When a Ge-for-N substitution in β-Si3N4 in P63/m (on the N site with 3 Si neighbours at a mean 1.73 Å, net spin 0 μB at charge +1 and 1 μB at charge 0) is calculated with r2SCAN + one-dimensional multiphonon theory with HSE06 coupling (remark: one charge is never the lowest (negative U); from an extrapolated curve; other routes probably dominate; depends on where the coupling is taken; such values missed their lab check badly, and real capture can be far faster), the σ_n (direct multiphonon, 300 K, q = +1) is 8.4e-15 cm².